## tetragonal ScSbO4 (I41/a)
HISS results
lowest q = 0 optical phonon frequency ν_opt (minus sign if imaginary): -66.78 1/cm

## monoclinic TaNbCSe2 (C2/m)
r2SCAN+D3(BJ) results
electronic density of states near the Fermi level (within about 0.4 eV): 0.217 states/eV per atom
highest zone-center phonon frequency of the computed cell: 611.9 1/cm
mixing energy relative to Nb2CSe2 and Ta2CSe2 in the R-3m structure: -2.054 meV/atom

## cubic V3PdN (Pm-3m)
r2SCAN results
remark: without LO-TO splitting
highest phonon wavenumber at q = 0 (without LO–TO splitting): 717 1/cm

## rhombohedral ordered Cd0.4Hg0.6S (R3m)
r2SCAN results
volume per atom: 25.8 Å^3/atom

## Sc2Si3 (Imm2)
MACE-MPA-0 (machine-learned potential) results
volume per atom: 17.7 Å^3/atom

## rhombohedral NaRhSSe (R3m)
N12 results
CBM effective mass: 0.32 m0

## monoclinic Au2Ga2S3Se (C2), in the unit cell of Ag2Ga2S3Se
r2SCAN results
calculated electronic band gap: 1.70 eV

## SrLaPt2Zn2 (P-3m1)
BLYP results
formation energy: -1.01 eV atom⁻¹

## K3Ta2BiO9 (P-3m1), +1.5% biaxial strain in the (0001) plane
HSE06 results
calculated E_g (direct): 3.203 eV
energy difference ΔE with respect to the unstrained lattice: 6.138 meV/atom
mean biaxial stress (tension positive): 4.925 GPa

## tetragonal Zn4HgSeTe4 (I-4)
Stillinger-Weber (force field) results
bulk modulus B_0: 62 GPa

## LuZnAsO (P4/nmm)
PBEsol results
lowest q = 0 optical phonon frequency ν_opt (minus sign if imaginary): 45.44 1/cm

## monoclinic Cd3Zn2Se3Te2 (Cm)
r2SCAN results
formation energy: -0.68 eV atom⁻¹

## RbGdIn2I6 (R3)
HSE06 results
calculated electronic band gap: 3.09 eV

## hexagonal Ta2VN3 (P63/mmc)
PBEsol+DMFT results
largest persistent d-electron local moment in the paramagnet: 0.430 μ_B
highest instantaneous on-site magnetic moment of the d electrons: 1.804 μ_B
mass enhancement factor: 1.480

## orthorhombic CaSnSb2O8 (Cmmm)
HSE06 results
volumetric mass density: 5.927 g/cm^3
nearest-neighbor distance averaged over all atoms: 2.001 Å
a-axis length: 7.013 Å
cell parameter along the b axis: 6.642 Å
unit-cell parameter c: 6.379 Å
β (conventional cell): 89.99 °

## rhombohedral Ag2TeBr6 (R-3)
rVV10 results
formation energy: -0.61 eV atom⁻¹